Relaxed structures from a DFT study of the aqueous cleavage of the Si-Si bond of Si(SiH3)F2-SiH3 (a cluster model of silicon) by F⁻; 6 further explicit waters

They can include metastable forms and fragments. Learned potentials proposed many of the starting structures.

The reactants' complex (3 F, 18 H, 6 O and 3 Si atoms, charge -1, singlet), relaxed in B3LYP-D4 in a continuum of water:
30
pbc="F F F"
F -1.547 1.04 -2.877
Si -1.424 1.46 -1.291
F -2.574 2.652 -1.277
Si 0.6 2.598 -0.985
Si -2.375 -0.259 -0.014
F 1.563 -1.076 0.835
O 0.566 0.464 2.687
O 0.586 -3.466 0.462
O -0.433 -2.992 -2.045
O -1.199 2.225 1.543
O 3.872 0.114 0.406
O 0.437 -0.387 -1.466
H 1.371 2.584 -2.258
H 1.434 1.985 0.074
H 0.348 4.021 -0.628
H -2.812 -1.355 -0.923
H -3.584 0.243 0.694
H -1.443 -0.83 0.982
H 0.951 -0.126 1.982
H 1.327 0.921 3.074
H -0.093 -3.618 1.136
H 0.959 -2.565 0.665
H -1.401 -2.999 -1.996
H -0.132 -3.243 -1.135
H -2.009 2.207 2.073
H -0.579 1.6 1.995
H 3.006 -0.342 0.565
H 3.622 1.004 0.116
H 0.864 -0.612 -0.602
H 0.099 -1.25 -1.795

The products' complex (3 F, 18 H, 6 O and 3 Si atoms, charge -1, singlet), relaxed in B3LYP-D4 in a continuum of water:
30
pbc="F F F"
F -1.069 -3.047 -2.1
Si -1.165 -1.616 -1.278
F -2.307 -2.333 -0.191
Si -2.808 -0.064 -1.924
Si -0.93 1.608 1.361
F -0.031 -0.938 -2.431
O -0.295 -2.147 2.538
O -0.034 -1.408 -0.076
O 2.551 2.054 -0.531
O 0.848 1.621 -2.631
O 2.18 -1.015 2.962
O 2.535 -0.607 0.296
H -3.592 0.443 -0.764
H -2.283 1.122 -2.655
H -3.786 -0.73 -2.836
H -1.901 0.554 1.738
H 0.404 1.288 1.917
H -1.389 2.907 1.918
H -0.97 -1.624 2.996
H 0.567 -1.729 2.79
H 1.618 -0.881 0.051
H -0.272 -1.712 0.834
H 1.947 1.948 -1.308
H 3.4 2.33 -0.908
H 0.517 0.699 -2.551
H 0.053 2.171 -2.557
H 2.1 -0.157 3.406
H -0.853 1.72 -0.113
H 2.592 0.342 0.037
H 2.37 -0.796 2.011

An intermediate (3 F, 18 H, 6 O and 3 Si atoms, charge -1, singlet), relaxed in B3LYP-D4 in a continuum of water:
30
pbc="F F F"
F -0.572 1.034 -0.833
Si 1.116 1.725 -1.044
F 1.662 0.431 -0.145
Si 0.353 3.593 0.166
Si 0.838 1.357 -3.352
F 2.731 2.309 -1.197
O 0.327 -2.973 1.937
O -1.16 -1.631 -1.466
O -2.216 -2.286 0.948
O 1.366 -2.37 -0.558
O 0.739 -0.436 3.024
O -1.519 0.326 1.675
H -0.757 4.259 -0.574
H 1.4 4.623 0.416
H -0.196 3.178 1.488
H 1.987 1.822 -4.177
H 0.643 -0.093 -3.632
H -0.379 2.061 -3.846
H -0.614 -2.87 1.676
H 0.532 -2.129 2.403
H -1.059 -0.668 -1.33
H -0.261 -1.979 -1.252
H -1.95 -2.118 0.005
H -3.086 -2.711 0.918
H 1.059 -2.64 0.343
H 1.621 -1.436 -0.448
H -0.075 -0.081 2.584
H 0.567 -0.357 3.974
H -1.888 -0.569 1.502
H -1.21 0.627 0.797

An intermediate (3 F, 18 H, 6 O and 3 Si atoms, charge -1, singlet), relaxed in B3LYP-D4 in a continuum of water:
30
pbc="F F F"
F -0.706 -0.58 -4.039
Si -0.754 -0.383 -2.402
F -1.71 -1.8 -2.256
Si -2.479 0.892 -1.443
Si -0.492 1.132 2.651
F 0.215 1.069 -2.597
O 0.237 -2.532 0.553
O 0.493 -1.151 -1.581
O 2.139 -1.268 1.733
O -1.892 -1.698 1.679
O 1.384 2.441 -0.532
O 2.733 0.089 -0.566
H -2.024 2.163 -0.822
H -3.45 1.26 -2.517
H -3.252 0.135 -0.42
H -0.79 2.059 3.826
H 0.991 0.924 2.994
H -0.255 2.241 1.623
H -0.652 -2.233 0.995
H 0.992 -2.087 1.095
H 1.313 -0.641 -1.377
H 0.281 -2.05 -0.352
H 1.715 -0.582 2.285
H 2.474 -0.768 0.946
H -1.57 -0.795 2.014
H -2.569 -1.487 1.015
H 0.841 2.08 -1.263
H 0.805 2.403 0.254
H 2.383 1.015 -0.497
H 3.597 0.154 -1

An intermediate (3 F, 18 H, 6 O and 3 Si atoms, charge -1, singlet), relaxed in B3LYP-D4 in a continuum of water:
30
pbc="F F F"
F 1.015 0.599 1.333
Si -0.737 0.483 1.304
F -2.427 0.367 0.981
Si -0.921 -0.404 3.53
Si -0.865 2.797 1.969
F -0.547 -1.116 0.614
O -0.619 1.124 -0.543
O 1.643 1.041 -1.983
O 0.415 -1.115 -3.315
O 1.098 -2.427 -1.033
O 3.003 -0.557 -0.121
O -2 -0.156 -2.439
H -1.157 -1.882 3.67
H -2.055 0.22 4.29
H 0.279 -0.139 4.391
H -0.572 3.009 3.427
H -2.201 3.454 1.773
H 0.102 3.709 1.272
H -1.219 0.648 -1.186
H 0.28 1.132 -0.984
H 2.264 0.537 -1.409
H 1.302 0.365 -2.609
H 0.604 -1.571 -4.149
H 0.686 -1.733 -2.591
H 1.024 -3.382 -0.886
H 0.461 -2.006 -0.409
H 2.364 -0.172 0.516
H 2.533 -1.354 -0.446
H -2.544 -0.889 -2.112
H -1.21 -0.584 -2.851

An intermediate (3 F, 18 H, 6 O and 3 Si atoms, charge -1, singlet), relaxed in B3LYP-D4 in a continuum of water:
30
pbc="F F F"
F -1.419 -0.531 -3.613
Si -1.103 -0.068 -2.071
F -1.972 -1.436 -1.471
Si -2.614 1.375 -1.005
Si 0.018 1.318 2.166
F -0.135 1.232 -2.637
O 0.579 -2.654 0.186
O 0.332 -0.8 -1.47
O 2.595 -1.134 1.335
O -1.864 -2.07 1.276
O 1.355 2.656 -0.635
O 2.57 0.252 -1.083
H -2.093 2.752 -0.812
H -3.814 1.474 -1.888
H -3.083 0.846 0.3
H -0.335 2.104 3.429
H -1.142 0.326 2.285
H 1.043 0.407 2.869
H -0.235 -2.556 0.74
H 1.312 -2.249 0.706
H 1.266 -0.313 -1.392
H 0.361 -1.627 -0.815
H 2.112 -0.547 1.955
H 3.355 -1.47 1.836
H -1.672 -1.214 1.707
H -2.114 -1.826 0.363
H 0.755 2.416 -1.365
H 0.882 2.328 0.185
H 2.31 1.185 -0.869
H 2.75 -0.176 -0.214

An intermediate (3 F, 18 H, 6 O and 3 Si atoms, charge -1, singlet), relaxed in B3LYP-D4 in a continuum of water:
30
pbc="F F F"
F -1.105 0.206 -1.607
Si 0.092 1.504 -1.079
F 1.223 2.741 -0.612
Si -1.142 2.937 -2.485
Si 1.792 0.084 -1.89
F -2.127 -0.444 1.519
O -0.391 1.329 0.525
O -0.992 -2.464 0.999
O 1.393 0.569 2.379
O -1.229 -2.443 -1.6
O -0.96 0.048 3.924
O 1.494 -2.048 1.675
H -1.046 2.493 -3.907
H -0.714 4.367 -2.46
H -2.594 2.916 -2.139
H 1.644 -0.142 -3.359
H 3.179 0.59 -1.677
H 1.728 -1.267 -1.26
H -1.091 0.667 0.737
H -1.036 -2.543 -0.009
H -0.017 -2.322 1.247
H -1.533 -1.534 1.251
H -0.066 0.274 3.601
H 2.173 1.141 2.434
H -1.159 -1.462 -1.698
H -0.469 -2.805 -2.083
H -1.456 -0.128 3.092
H 0.81 0.956 1.673
H 2.048 -2.133 0.883
H 1.549 -1.088 1.925

An intermediate (3 F, 18 H, 6 O and 3 Si atoms, charge -1, singlet), relaxed in B3LYP-D4 in a continuum of water:
30
pbc="F F F"
F -1.128 0.262 -2.218
Si -0.074 1.282 -1.126
F 0.927 2.222 -0.032
Si -0.595 3.115 -2.508
Si 1.692 -0.17 -1.704
F -1.833 -1.794 2.972
O -1.129 0.95 0.159
O -0.576 -2.666 1.149
O 1.734 0.919 2.281
O -1.769 -2.181 -1.237
O -0.967 0.841 2.897
O 1.884 -1.726 1.646
H -0.011 4.413 -2.065
H -2.072 3.307 -2.596
H -0.116 2.879 -3.901
H 2.055 0.064 -3.133
H 2.941 0.014 -0.913
H 1.309 -1.606 -1.601
H -1.892 0.41 -0.094
H -0.954 -2.429 0.261
H 0.345 -2.291 1.213
H -1.291 -2.178 2.15
H 0.826 0.879 2.668
H 1.592 1.421 1.453
H -1.537 -1.328 -1.667
H -1.507 -2.864 -1.873
H -1.277 -0.074 3.051
H -1.063 0.953 1.921
H 2.599 -1.872 1.009
H 1.891 -0.752 1.837
